DFT results

| formula | system | functional | remark | result |
|---|---|---|---|---|
| CH3NHCHCH2* → CH3NHCCH2* + H* on Ni(111) | - | harmonic transition-state theory on r²SCAN+rVV10//rev-vdW-DF2 | the same calculation in rev-vdW-DF2 missed its lab check on barriers | log10(k1/s⁻¹), forward step, T = 200 °C 8.5; log10(k1/s⁻¹), forward step, T = 300 °C 9.3; log10(k1/s⁻¹), forward step, T = 400 °C 9.8; base-10 logarithm of the per-site reverse rate constant in s⁻¹ at 300 °C and unit coverages 7.7; log10 of the reactive sticking probability at 300 °C 0.0 |
| reaction HCl + Ga(OH)2(PH2)(H2O) → PH3 + GaCl(OH)2(H2O) in aqueous solution | in pure water, 1 M undissociated molecules, continuum solvation only | DLPNO-CCSD(T)/CBS//B3LYP-D4 plus ωB97M-V/SMD solvation | checked against only a few measurements | G(products) − G(reactants) at 25 °C -80.8 kJ mol⁻¹ |
| β-Ga2O3 | Cl-on-O substitution, 4i lattice site, nearest-neighbour shell of 3 Ga atoms, mean separation 1.91 Å | r²SCAN with HSE06 band edges + a hydrogenic model with r²SCAN's band mass | the host's gap may be too narrow; this method missed its lab check | trap level Et − Ev (+/0) 4.17 eV; trap depth Ec − Et (+/0) 0.03 eV |
| InGaZnO4 (amorphous, quench rate = 270 K/ps) | In atom (with a share of the trapped electrons; neighbours O at 2.08, 2.11 and 2.21 Å; nearest metal Ga at 2.74 Å; 1.24 Å from the defect) at an O vacancy (charge 0; the missing O was bonded to 1 In, 2 Ga and 1 Zn; nearest metals In at 1.2 Å, Ga at 1.7 Å, Ga at 2.3 Å, Zn at 2.6 Å and In at 3.6 Å) | r2SCAN meta-GGA | such values missed their lab check, which had only other elements; a learned potential made the glass | C_Q (e²qQ/h) of ¹¹⁵In 311 MHz; electric field gradient asymmetry parameter 0.48 |